compound, system, method, remark, result
RuCl2(CO)3 adsorbed on CH3-precovered Ru(0001) with 3.9 CH3 per nm², 1.02 nm² cell, rev-vdW-DF2, it may split as it lands, adsorbate net charge from Bader charge analysis -1.27 e; ΔΦ (after minus before adsorption) 1.20 eV; highest unscaled harmonic adsorbate frequency ω_max 2005 1/cm
"Si3H8 on δ-Ni2Si(100) in the b < a < c setting, Ni-terminated, precovered with CO (5.7 nm⁻²)", 1.05 nm² cell, rev-vdW-DF2, "the layer rearranges into a higher form than its reference, and a lower one may exist; it may split as it lands", adsorbate net charge from Bader charge analysis 0.09 e; ΔΦ (after minus before adsorption) -0.37 eV; highest unscaled harmonic adsorbate frequency ω_max 2203 1/cm
CH3C(CH2)CH2 on Al/Cu-terminated θ-CuAl2(101), -, rev-vdW-DF2, the surface itself rearranges, adsorbate net charge from Bader charge analysis -0.65 e; Δφ on adsorption at 1.41 nm² per adsorbate -0.39 eV; highest unscaled harmonic adsorbate frequency ω_max 3108 1/cm
CH3CH(CH3)OH adsorbed on F-precovered Mo(110) with 10.7 F atoms per nm², 1.12 nm² cell, rev-vdW-DF2, the layer has a lower arrangement that the search missed, adsorbate net charge from Bader charge analysis 0.13 e; ΔΦ (after minus before adsorption) -0.74 eV; highest unscaled harmonic adsorbate frequency ω_max 3311 1/cm
Rh(cod) adsorbed on Rh(100), "cod: 1,5-cyclooctadiene", rev-vdW-DF2, -, adsorbate net charge from Bader charge analysis 0.23 e; Δφ on adsorption at 1.16 nm² per adsorbate -1.00 eV; highest unscaled harmonic adsorbate frequency ω_max 3016 1/cm
SiH3SiH2 adsorbed at Co/Si-terminated CoSi(100) with 3.2 nm⁻² of pre-adsorbed Me-amd, "1.56 nm² cell, Me-amd: N,N'-dimethylacetamidinate", rev-vdW-DF2, the layer has a lower arrangement that the search missed, adsorbate net charge from Bader charge analysis -0.06 e; ΔΦ (after minus before adsorption) 0.31 eV; highest unscaled harmonic adsorbate frequency ω_max 2137 1/cm
CH3CCH3 adsorbed on Al-terminated Ni2Al3(10-11), -, rev-vdW-DF2, -, adsorbate net charge from Bader charge analysis -1.30 e; Δφ on adsorption at 1.21 nm² per adsorbate 0.08 eV; highest unscaled harmonic adsorbate frequency ω_max 2913 1/cm
aniline adsorbed on bare ZrN(100), "coverage 0.73 per nm², intact", r2SCAN+rVV10, -, "Q_Bader(adsorbate), net -0.40 e; change in surface work function due to the adsorbate -0.10 eV"
C2H6/m-HfO2(001) (clean surface), "coverage 0.95 per nm², intact", r2SCAN+rVV10, "the surface is metastable, as it has a lower form", "Q_Bader(adsorbate), net 0.02 e; E_vac(after adsorption) − E_vac(before adsorption) -0.46 eV"
SiH2CH3 on Si-terminated NbSi2(10-12) with 16.9 Nb atoms per nm² preadsorbed, 1.53 nm² cell, rev-vdW-DF2, the surface itself rearranges; the layer rearranges into a lower form than its reference; an adsorbed state may be short-lived; the layer is metastable, adsorbate net charge from Bader charge analysis -0.90 e; ΔΦ (after minus before adsorption) -0.11 eV; highest unscaled harmonic adsorbate frequency ω_max 3021 1/cm
"CH3CH(CH2)CH3-precovered (3.6 nm⁻²), Al-terminated Al3Ta(110) with adsorbed TaI5", 1.4 nm² cell, rev-vdW-DF2, "the layer rearranges into a higher form than its reference, and a lower one may exist", adsorbate net charge from Bader charge analysis -0.12 e; ΔΦ (after minus before adsorption) 0.25 eV; highest unscaled harmonic adsorbate frequency ω_max 210 1/cm
PH3 adsorbed on α-cristobalite SiO2(101) with 4.9 OCH3 per nm², "coverage 0.61 per nm², intact", r2SCAN+rVV10, -, "Q_Bader(adsorbate), net 0.01 e; E_vac(after adsorption) − E_vac(before adsorption) 0.08 eV"